Calculated properties

α-quartz silica, vacancy–Sn defect pair (VO–SnSi), total spin moment of 1 μB in the +1 charge state and 0 μB in the 0 charge state by HISS (remark: one charge is never the lowest (negative U); this method missed its lab check) → trap level E$_t$ − E$_v$ (+1/0) 2.47 eV, trap depth E$_c$ − E$_t$ (+1/0) 6.50 eV
clean amorphous InGaZnO$_4$ surface, N atom (bonded to N, and to Zn of the surface) of intact adsorbed N2O, adsorbed at a surface density of 0.86 × 10¹⁴ per cm² by r²SCAN on r²SCAN+rVV10 geometries (remark: one small patch, and a learned potential made the glass; less sure, as electrons probably drifted into a level that the hole pulls down) → net Bader charge of the core-ionized nitrogen atom, core-hole charge included -0.35 e, increase in the adsorbate's Bader electron population with the core hole (an overestimate of the charge transfer) 0.41